Calculations on a surface Ga atom (bonded to 3 N, and to N of the adsorbate; 0.1 Å above the adsorbate-free surface's top heavy atom) beside the adsorbed product of the step SiMe3(NMe2) → SiMe3* + NMe2* on bare GaN(10-10) (coverage 1.01 per nm²) with r2SCAN ΔSCF on r2SCAN+rVV10 geometries (remark: its lab check passed, but had no case like this; the product may have lower forms) yield a core-level Ga 2p3/2 binding-energy shift (relative to the substrate's own line) of 0.18 eV, an initial-state part of the Ga 2p3/2 shift (relative to the substrate's own line) of 0.00 eV and a final-state (screening) part of the Ga 2p3/2 shift (relative to the substrate's own line) of 0.18 eV.
With transition-state theory on optB88-vdW//r2SCAN+rVV10, we obtain for the reaction [C7H5O2]* + HfCl4 → Cl* + [C7H5O2]HfCl3 at a full inhibitor layer of benzoic acid (bound by PhCOOH + NH2* → C7H5O2* + NH3; 4.3 per nm²), less one molecule per cell, on amorphous Si3N4 with 4.3 NH2 and 4.3 NH per 100 Å² of surface (at a gas pressure of 10 Pa, in a 1.16 nm² simulation cell) (remark: not checked against measurements; its edge-sharing tetrahedra may be unusually reactive; one patch of a glass that a learned potential made; the slab has a lower form; with estimated vibrations) a log10 of the net rate per site in s⁻¹, ignoring competing reactions (150 °C) of -16.5, a log10 of the net rate per site in s⁻¹, ignoring competing reactions (250 °C) of -13.7 and a log10 of the net rate per site in s⁻¹, ignoring competing reactions (350 °C) of -11.8.
With rev-vdW-DF2, we obtain for 3-layer MoS2 with AbA BcB AbA stacking (anions in capital letters, lowest plane first, gate-doped equally from both sides, carrier distribution at 300 K, atoms not allowed to move, steps give the vacuum over the slab relative to that under it, both extrapolated to the plane equidistant from the topmost and bottommost atoms) (remark: the same calculation in r2SCAN+rVV10 missed its lab check) an electrostatic potential step with 3×10¹³ electrons per cm² of 0.0 mV.
Calculations on a free-standing 2.16 nm thick (0001) film of TaN (No. 187) (15 atomic layers thick, Ta-terminated top and bottom, current in the [11-20] direction at 300 K) with r2SCAN (remark: not checked against measurements; magnetic here, unlike the bulk, perhaps spuriously; functionals differ widely on its moments; another spin state competes) yield a ballistic conductance per width (Fermi level shifted by -0.2 eV) of 10.4 G₀/nm, a ballistic conductance per width (Fermi level shifted by -0.1 eV) of 8.58 G₀/nm, a ballistic conductance per width (Fermi level shifted by +0.1 eV) of 5.97 G₀/nm and a ballistic conductance per width (Fermi level shifted by +0.2 eV) of 5.37 G₀/nm.
With r2SCAN+rVV10, we obtain for the removal of one surface atom as AlBr(g) on aluminum (110) surface, bare before adsorption, with 6.7 × 10¹⁴ Br atoms/cm² adsorbed (0.90 nm² surface cell) (remark: not checked against measurements; an upper bound) a removal energy (at the easiest site found, with any ligands taken from the surface) of 2.65 eV.
With r2SCAN, we obtain for a Ga atom (neighbours O at 1.81, 1.81, 1.86 and 1.88 Å; nearest metal Ga at 2.85 Å; 2.46 Å from the defect) at interstitial H (charge 0; as H on metal; nearest metals Zn at 2.0 Å, Ga at 2.5 Å, Zn at 2.6 Å, Ga at 2.8 Å and Ga at 3.2 Å) in InGaZnO4 in the amorphous state (remark: a learned potential made the glass; the structure isn't a minimum in HSE06; this form is never the stable one in HSE06) a net s spin on the atom (in its PAW sphere) of -0.003 electrons, a net p spin on the atom (in its PAW sphere) of -0.003 electrons and a net d spin on the atom (in its PAW sphere) of 0.003 electrons.
Calculations on gallium substituting for hafnium in HfZrO4 (No. 7) (polar orthorhombic phase, Hf and Zr in alternate (001) planes, charge -2, spin 1/2, about C1 symmetry, nucleus: O with 1 Ga at 1.96 Å, 1 Hf at 2.07 Å and 1 Zr at 2.09 Å, 1.96 Å from the atom with the most spin) with PBEsol on HSE06 geometries (remark: this charge is never the stable one; the sign means little, as η is near 1) yield a quadrupole coupling eQVzz/h of ¹⁷O of -2.55 MHz.
With LAK, we obtain for Li3Tl (No. 225) (after r2SCAN structural relaxation) a mean Fermi velocity of 9.91 ×10⁵ m/s.